First-principles data

* K2Pa2S5 [Cmce]: r2SCAN+rVV10 shifted to the HSE06 gap refractive index at long wavelengths 3.35, electronic permittivity 11.2, refractive index at 589 nm 2.27, birefringence at long wavelengths 1.402, birefringence at 589 nm 0.320, onset of direct absorption at 1 per μm 0.77 eV
* Y8As3Se5 [R-3m]: r2SCAN interband ε2 (0.5 eV) 23, interband ε2 (0.75 eV) 10, interband ε2 (1 eV) 3.6, interband ε2 (1.25 eV) 1.8, interband ε2 (1.5 eV) 1.2, interband ε2 (2 eV) 0.99
* BiVO3F [P21/c]: r2SCAN+U site moments (V) 0.74 μB
* AgPb2PaS5 [Cmc21]: r2SCAN+rVV10 electrons per atom (filled shells, Pa 5f) 1.7, band centre from the valence band top (filled shells, Pa 5f) -1.59 eV, electrons per atom (filled shells, S 3p) 4.5, band centre from the valence band top (filled shells, S 3p) -2.37 eV
* smithsonite (ZnCO3) [R-3c]: r2SCAN distance to the next valence band 0.37 eV
* Sr2Rh3PtSn4 [P-4m2]: r2SCAN mean Bader charge (Sr) 1.43 e, mean Bader charge (Rh) -0.98 e, mean Bader charge (Pt) -1.13 e, mean Bader charge (Sn) 0.31 e
* PaTe2Br2 [C2/m]: r2SCAN+rVV10 states at the Fermi level per eV per atom of its element (Pa 6d) 0.067, states at the Fermi level per eV per atom of its element (Pa 5f) 1.40, states at the Fermi level per eV per atom of its element (Te 5s) 0.014, states at the Fermi level per eV per atom of its element (Te 5p) 0.18, states at the Fermi level per eV per atom of its element (Br 4p) 0.031
* Zr2CrCoIr2Al2 [P-4m2]: r2SCAN states at Fermi level with spin-orbit coupling 0.27 per eV per atom, cohesive energy with spin-orbit coupling 5.65 eV/atom
* Rb3YSb2O6 [P-3m1], 121Sb Mössbauer spectroscopy: r2SCAN isomer shift against InSb (Sb) 0.64 mm/s, quadrupole coupling (Sb) 13.29 mm/s, field gradient Vzz (Sb) -30.3 ×10²¹ V/m², field gradient's asymmetry (Sb) 0.00
* CaB2C6 [Fmm2]: r2SCAN shifted to the HSE06 gap refractive index at long wavelengths 3.05, electronic permittivity 9.31, refractive index at 589 nm 3.14, birefringence at long wavelengths 1.532, birefringence at 589 nm 1.914, onset of direct absorption at 1 per μm 1.02 eV
* SrCaGa2Al2 [P-3m1]: r2SCAN states at the Fermi level 0.29 per eV per atom
* BaSiTe3 [P-1]: r2SCAN+rVV10 bulk modulus 19 GPa